HfTiIrAl<sub>8</sub> in I4/mmm, tetragonal by r²SCAN+D3(BJ)-ATM => formation energy -0.53 eV/atom